{"formula": "orthorhombic Cs₂I₉Rb₇", "sg": "Fmmm", "xc": "GGA-PBE", "E_form [eV per atom]": -1.48}
{"formula": "orthorhombic B₂Ga₂Os₃", "sg": "Cmmm", "xc": "GGA-PBE", "E_form [eV per atom]": 0.15}
{"formula": "orthorhombic Sr(OH)₂·H₂O", "sg": "Pmc2₁", "xc": "r2SCAN+rVV10", "E_form [eV per atom]": -1.68, "lab value": "formation enthalpy -302.3 kcal/mol for Sr(OH)2(H2O), or -1.639 eV/atom (298 K)"}
{"formula": "orthorhombic F₅K₄Tl", "sg": "Immm", "xc": "HSE", "E_form [eV per atom]": -2.57}
{"formula": "double perovskite CuO₆Sr₂W", "xc": "r2SCAN+rVV10", "E_form [eV per atom]": -2.57}
{"formula": "ThGeO4", "sg": "P4/nbm", "xc": "r²SCAN", "E_form [eV per atom]": -2.98}
{"formula": "trigonal STe", "sg": "P3₁21", "xc": "GGA-PBE", "E_form [eV per atom]": 0.08}
{"formula": "tetragonal CuNaSe", "sg": "P4/nmm", "xc": "HSE", "E_form [eV per atom]": -0.77}
{"formula": "Tl3TaS4", "sg": "P-43m", "xc": "r²SCAN", "E_form [eV per atom]": -0.73}
{"formula": "tetragonal RhSi₂SrTc", "sg": "P4/nmm", "case": "without spin polarization", "xc": "r²SCAN", "E_form [eV per atom]": -0.70}
{"formula": "Rb2In4O7", "sg": "P-31m", "xc": "r²SCAN", "E_form [eV per atom]": -1.77}
{"formula": "monoclinic F₈FeV", "sg": "C2/m", "xc": "r2SCAN+rVV10", "E_form [eV per atom]": -2.81}
{"formula": "rhombohedral IOSbY", "sg": "R3m", "xc": "r²SCAN", "E_form [eV per atom]": -2.17}
{"formula": "monoclinic Na₄O₃Sn", "sg": "Cc", "xc": "GGA-PBE", "E_form [eV per atom]": -1.39}
{"formula": "tetragonal FO₅RbRu₂", "sg": "I4̄m2", "xc": "r²SCAN", "E_form [eV per atom]": -1.46}
{"formula": "monoclinic B₂NdO₈Tc", "sg": "C2", "xc": "r2SCAN+rVV10", "E_form [eV per atom]": -2.46}